Calculations on an O atom (bonded to 1 In, 2 Ga and 1 Zn; 3.45 Å from the defect) at interstitial H (charge +1; as a hydroxyl; nearest metals Zn at 2.2 Å, Zn at 2.4 Å, Zn at 2.7 Å, In at 2.7 Å and In at 2.9 Å) in InGaZnO4 with an amorphous structure with HSE06 on r²SCAN geometries (remark: such values missed their lab check; a learned potential made the glass) yield a quadrupole coupling C_Q of ¹⁷O of -2.94 MHz.

Calculations on a C atom (bonded to 3 H and Si; one of 3 alike) of intact adsorbed SiMe3(NMe2) on amorphous HfO2 with a surface fluorine density of 6.7 nm⁻² (0.84 nm⁻² coverage) with r²SCAN ΔSCF on r²SCAN+rVV10 geometries (remark: its lab check passed, but had no case like this; one small patch, and a learned potential made the glass; the surface is metastable, as it has a lower form) yield a core-level C 1s binding energy (from the vacuum level of the adsorbate-free surface, calibrated to one measured line) of 290.25 eV.

With r²SCAN ΔSCF on r²SCAN+rVV10 geometries, we obtain for a Ta atom (bonded to 5 F, and to O of the surface) of intact adsorbed TaF5 on amorphous SiO2 with 4.1 OH groups/nm² (0.69 nm⁻² coverage) (remark: its lab check passed, but had no case like this; one small patch, and a learned potential made the glass; the surface is metastable, as it has a lower form; its calibration, in a metal, may not carry over; less sure for a transition metal in a compound) a core-level Ta 4f7/2 binding energy (from the vacuum level of the adsorbate-free surface, calibrated to one measured line) of 34.57 eV.

With transition-state theory on rev-vdW-DF2//r²SCAN+rVV10, we obtain for the reaction SiMe2(C2H4CF3)(NMe2) → SiMe2(C2H4CF3)* + NMe2* (SiMe2(C2H4CF3)(NMe2) = (dimethylamino)dimethyl(3,3,3-trifluoropropyl)silane) on clean (0001) facet of Ru (A = 1.01 nm², P = 10 Pa) (remark: this method missed its lab check on sticking probabilities; crowded by its periodic images; with estimated vibrations) a log10 of the rate constant of the reaction from the adsorbed state in s⁻¹ (250 °C) of 2.7.

With r²SCAN+rVV10, we obtain for Mg-doped wurtzite ZnO with Mg on 16.7% of cation sites ((0001) film, equibiaxial strain +2%, one SQS realization (Zn40Mg8O48), lowest unconstrained path found for polarization switching in 48 f.u.) a volume per cation site (at the transition state) of 24.00 Å³, a c/a ratio (at the transition state) of 1.548 and a calculated band gap (at the transition state) of 1.64 eV.

With RPBE//rev-vdW-DF2, we obtain for the reaction MoHCp(CO)3(g) → Mo(s) + 5/2 C2H2(g) + 3 CO(g) + 1/2 H2(g) (remark: this method missed its lab check, putting depositions too far uphill) an electronic reaction energy of 7.31 eV, a reaction free energy with each gas at 1 bar (200 °C) of 3.26 eV, a reaction free energy with each gas at 1 bar (300 °C) of 2.50 eV and a reaction free energy with each gas at 1 bar (400 °C) of 1.74 eV.